DFT results

Compound & Space group & Case & Method & Remark & Energy of substitution [eV] \\
\hline
monoclinic ordered Sb$_2$Se$_{0.5}$Te$_{2.5}$ & No. 10 & $\mathrm{As_{Se}}$ defect, substituted fraction x = 1/4 & r2SCAN+D3(BJ) & doubtful & 0.92 \\